| Compound | Case | Functional | Remark | Base-10 logarithm of the vapor pressure in Pa at 25 °C | Base-10 logarithm of the vapor pressure in Pa at 150 °C | Base-10 logarithm of the vapor pressure in Pa at 200 °C | Base-10 logarithm of the vapor pressure in Pa at 250 °C | Subl. temp. (VP = 1 mmHg) [K] |
|---|---|---|---|---|---|---|---|---|
| solid Dy(iPr-guan)3 | molecular crystal, SG P-1, 2 f.u./primitive cell | r2SCAN+rVV10//rev-vdW-DF2 | the same calculation in rev-vdW-DF2 missed its lab check on differences between like compounds; melting and decomposition are ignored | -8.8 | -0.7 | 1.3 | 2.9 | 498 |